{"formula": "C15 Co2Nb", "case": "titanium substitutional on niobium (TiNb), sublattice concentration 1/8", "xc": "optB86b-vdW", "remark": "doubtful: it includes the strain energy of another functional's geometry", "substitution energy [eV]": -0.42}